DFT results

FeCo2 (I4/mmm) was studied in r²SCAN, where its modulus of elasticity in shear equals 120 GPa, its Young's modulus E equals 300 GPa, its negative ratio of transverse to axial strain equals 0.25, its volumetric mass density equals 8.55 g/cm³, its bulk modulus under hydrostatic loading equals 200 GPa and its universal elastic anisotropy index equals 0.53.

La<sub>3</sub>NiC<sub>4</sub> (lanthanum nickel carbide) (C2/m) was studied in r²SCAN, where its modulus of elasticity in shear equals 27.6 GPa, its Young's modulus E equals 75.2 GPa, its negative ratio of transverse to axial strain equals 0.36, its volumetric mass density equals 6.29 g/cm³, its bulk modulus under hydrostatic loading equals 88.7 GPa and its universal elastic anisotropy index equals 6.8.

Within r²SCAN, Sr3LaIn2 (Pmc21) is found to have a modulus of elasticity in shear of 12.9 GPa, a Young's modulus E of 33.0 GPa, a negative ratio of transverse to axial strain of 0.28, a volumetric mass density of 4.68 g/cm³, a bulk modulus under hydrostatic loading of 24.6 GPa and a universal elastic anisotropy index of 0.91.

Au<sub>8</sub>In<sub>2</sub>Ge (gold indium germanide) (Immm) was studied in r²SCAN, where its modulus of elasticity in shear equals 14.2 GPa, its Young's modulus E equals 40.9 GPa, its negative ratio of transverse to axial strain equals 0.44, its volumetric mass density equals 14.9 g/cm³, its bulk modulus under hydrostatic loading equals 114 GPa and its universal elastic anisotropy index equals 1.9.

Within r2SCAN+rVV10, Hg<sub>3</sub>H<sub>2</sub>As<sub>2</sub>O<sub>8</sub> (C2/c) is found to have a modulus of elasticity in shear of 20.2 GPa, a Young's modulus E of 53.5 GPa, a negative ratio of transverse to axial strain of 0.33, a volumetric mass density of 7.35 g/cm³, a bulk modulus under hydrostatic loading of 39.7 GPa and a universal elastic anisotropy index of 3.0.

ZrSe<sub>2</sub>S (P2<sub>1</sub>/m) was studied in r2SCAN+rVV10, where its modulus of elasticity in shear equals 23.5 GPa, its Young's modulus E equals 59.0 GPa, its negative ratio of transverse to axial strain equals 0.26, its volumetric mass density equals 5.13 g/cm³, its bulk modulus under hydrostatic loading equals 36.1 GPa and its universal elastic anisotropy index equals 2.6.

the Sc-Mg-Ti compound ScMgTi (P4/nmm) was studied in r²SCAN, where its modulus of elasticity in shear equals 26.9 GPa, its Young's modulus E equals 69.7 GPa, its negative ratio of transverse to axial strain equals 0.30, its volumetric mass density equals 3.02 g/cm³, its bulk modulus under hydrostatic loading equals 56.9 GPa and its universal elastic anisotropy index equals 4.8.

Within r²SCAN, the Nb-Rh-Sn compound NbRh<sub>6</sub>Sn (P4/mmm) is found to have a modulus of elasticity in shear of 123 GPa, a Young's modulus E of 315 GPa, a negative ratio of transverse to axial strain of 0.28, a volumetric mass density of 11.6 g/cm³, a bulk modulus under hydrostatic loading of 244 GPa and a universal elastic anisotropy index of 0.32.